Computed values

PET-OMAD-S (machine-learned potential) run on Hg3Cu7 (space group C2/m, No. 12), +1.5% uniaxial strain parallel to [001] finished: ΔE vs. the undeformed cell = 0.823 meV per atom, tension-positive uniaxial stress = 1.223 GPa